When Hf4 N5 Ta1 [I4/mmm] is calculated with DFT (r2SCAN), the volume per atom is 11.4 Å^3/atom.